Simulation summary

## (110)-oriented L10 NiCu surface, 14.0 Å film
MEAM (force field) results
surface formation energy: 1.6 J m⁻²

## (001)-oriented rock-salt SnC surface, 7.1 Å film
PET-OMat-S (machine-learned potential) results
surface formation energy: 0.7 J m⁻²

## cubic CsO4Cl [F-43m], (001) surface, 16.2 Å film
PBE results
surface formation energy: 0.0 J m⁻²

## (010)-oriented orthorhombic Li2CuO2 surface [No. 71], 3.7 Å film
MACE-MPA-0 (machine-learned potential) results
surface formation energy: 0.7 J m⁻²

## (001)-oriented B11 TiCu surface, 17.8 Å film
PBE results
surface formation energy: 2.5 J m⁻²

## rock-salt PbSe [Fm-3m], (001) surface, 18.3 Å film
PBE results
surface formation energy: 0.2 J m⁻²

## (001)-oriented ε-FeSi surface [No. 198], 4.4 Å film
r2SCAN results
remark: doubtful
surface formation energy: 2.7 J m⁻²

## (110)-oriented zinc-blende AlP surface [No. 216], 3.9 Å film
LDA results
surface formation energy: 0.9 J m⁻²

## (100)-oriented orthorhombic SrZrO3 surface [No. 62], 11.6 Å film
r2SCAN results
remark: doubtful: it includes the strain energy of another functional's geometry
surface formation energy: 1.3 J m⁻²

## (110)-oriented tetragonal SiO2 surface [No. 82], 12.5 Å film
PBE results
surface formation energy: 1.6 J m⁻²
measured: SiO2 (amorphous): mean surface energy 0.259 J/m² (296 K, heat of solution)

## (11-20)-oriented rhombohedral ordered Sc0.75In0.25N surface [No. 166], 6.5 Å film
PET-MAD-S 1.6 (machine-learned potential) results
surface formation energy: 2.5 J m⁻²

## (10-11)-oriented corundum-type In2O3 surface, 4.6 Å film
PBEsol results
remark: doubtful: it includes the strain energy of another functional's geometry
surface formation energy: 1.2 J m⁻²